First-principles data

At the PET-OMat-S (machine-learned potential) level, Nb2Ta2CN3 [P3m1] shows a lowest optical phonon at the zone centre (negative if imaginary) of 92.18 cm⁻¹.